DFT results

formula	symmetry	case	functional	energy relative to the unstrained cell [meV/atom]	mean in-plane stress, positive in tension [GPa]
GeSi2N4	Cc, No. 9	-0.75% biaxial strain in the (001) plane	GGA-PBEsol	1.914	-3.868